First-principles data

Formula  Symmetry  System  Functional  Result
ZrTiO4  Pc  (010) surface, 15.0 Å film  PBE  mean distance to the nearest neighbour 1.905 Å; distance between the film's outermost nuclei 14.42 Å; shortest distance between two atoms 1.781 Å
Mg2ZnO3  P-3m1  (10-10) surface, 10.4 Å film  PBEsol  mean distance to the nearest neighbour 1.988 Å; distance between the film's outermost nuclei 9.456 Å; shortest distance between two atoms 1.873 Å
W3Ge2Si4  C2/m  (010) surface, 6.9 Å film  PBE  mean distance to the nearest neighbour 2.542 Å; distance between the film's outermost nuclei 5.076 Å; shortest distance between two atoms 2.509 Å
HfGeO4  I41/a, #88  (001) slab, 5.2 Å slab  PBEsol  mean distance to the nearest neighbour 1.843 Å; distance between the film's outermost nuclei 4.372 Å; shortest distance between two atoms 1.797 Å
Sc2GeHfO7  Cm, #8  (010) slab, 4.4 Å slab  r²SCAN  mean distance to the nearest neighbour 1.872 Å; distance between the film's outermost nuclei 3.311 Å; shortest distance between two atoms 1.724 Å
BiNbCl  P3m1, #156  free-standing 2D crystal, 3-layer stack  PBE+D3(BJ)  mean distance to the nearest neighbour 2.699 Å; height between the outermost atoms 19.17 Å; mean spacing of the layers 7.526 Å
Ca2P  R-3m  (11-20) surface, 6.2 Å film  PBE  mean distance to the nearest neighbour 2.748 Å; distance between the film's outermost nuclei 4.301 Å; shortest distance between two atoms 2.707 Å
B2 AlFe  -  (110) slab, 6.2 Å slab  PBEsol  mean distance to the nearest neighbour 2.448 Å; distance between the film's outermost nuclei 4.278 Å; shortest distance between two atoms 2.429 Å
Pt3VSe8  P-3m1, #164  free-standing 2D crystal, number of layers: 1  PBE+D3(BJ)  mean distance to the nearest neighbour 2.515 Å; height between the outermost atoms 2.823 Å; lattice constant a 7.262 Å
NiRu5  Pmn21, #31  (100) slab, 4.1 Å slab  PBE  mean distance to the nearest neighbour 2.458 Å; distance between the film's outermost nuclei 2.550 Å; shortest distance between two atoms 2.387 Å
Al4W  I4/m, #87  (110) slab, 4.6 Å slab  PBE  mean distance to the nearest neighbour 2.662 Å; distance between the film's outermost nuclei 3.554 Å; shortest distance between two atoms 2.652 Å
ZnHgCdSe3  P3m1, #156  (11-20) slab, 10.5 Å slab  PBEsol  mean distance to the nearest neighbour 2.513 Å; distance between the film's outermost nuclei 9.148 Å; shortest distance between two atoms 2.380 Å